DFT results

molybdenum dioxide in C2/m by OFR2 (remark: doubtful: it includes the strain energy of another functional's geometry) → structural energy difference relative to the Pa-3 form -4.34 meV per atom
zinc peroxide in I41/amd by DFT (LDA) (remark: doubtful: it includes the strain energy of another functional's geometry) → structural energy difference relative to the Pa-3 form 571.4 meV per atom
carbon ditelluride in Cmce by SCAN+rVV10 → structural energy difference relative to the Pa-3 form -15.71 meV per atom
hcp gallium in P63/mmc by RPA@r2SCAN → structural energy difference relative to the Pa-3 form -2.57 meV per atom